monoclinic C7H6N4O2 [P21/c] | r2SCAN+rVV10 | nearest neighbours (H–N) 1.03 Å | nearest neighbours (C–H) 1.08 Å | nearest neighbours (C–O) 1.22 Å | nearest neighbours (C–N) 1.32 Å
orthorhombic Hf2PdGa [Amm2] | r2SCAN | volume 18.4 Å³/atom
Na3Bi2Cl9 [P321] | r2SCAN+rVV10 | volume 30.2 Å³/atom
hexagonal Ta2Fe3Sn [P63/mmc] | r2SCAN | mean Bader charge (Ta) 0.74 e | mean Bader charge (Fe) -0.30 e | mean Bader charge (Sn) -0.58 e
rhombohedral CeZr4S8 [R-3m] | r2SCAN | nearest neighbours (Zr–S) 2.56 Å | nearest neighbours (Ce–S) 2.80 Å
tetragonal MgAu2F12 [P-4m2] | r2SCAN+rVV10 | mean electron effective mass 1.80 m_e
monoclinic CsRb2TcCl8 [P2/m] | r2SCAN+rVV10 | hole mass (along a) 0.10 m_e
rhombohedral MgIn4SnS8 [R3m] | r2SCAN | reflectance (450 nm) 29 % | reflectance (550 nm) 22 % | reflectance (633 nm) 22 % | reflectance (650 nm) 21 %